Simulation summary

| Formula | System | Theory | Remark | Nuclear quadrupole coupling constant C_Q of ¹⁷O [MHz] | Quadrupole asymmetry parameter η |
|---|---|---|---|---|---|
| amorphous InGaZnO₄ cooled from the melt at 3 K/ps | O atom (bonded to 1 Ga and 2 Zn; 2.78 Å from the defect) at interstitial H (charge -1; as H on metal; nearest metals Zn at 1.7 Å, In at 2.0 Å, Ga at 2.4 Å, Zn at 3.0 Å and Ga at 3.1 Å) | r2SCAN meta-GGA | such values missed their lab check; a learned potential made the glass; usually not the lowest form at this charge | 3.62 | 0.63 |
| amorphous InGaZnO_x (In/Ga/Zn molar ratio 1/1/2) | O atom (bonded to 1 In and 2 Zn; 2.76 Å from the defect) at interstitial H (charge -1; as a hydroxyl; nearest metals Ga at 2.5 Å, Zn at 2.8 Å, In at 2.9 Å, Ga at 3.0 Å and Zn at 3.3 Å) | r2SCAN meta-GGA | such values missed their lab check; a learned potential made the glass; metals trap two of the electrons, and in HSE06 such forms are almost never as stable as charge +1; includes a lasting rearrangement of the glass | 3.30 | 0.41 |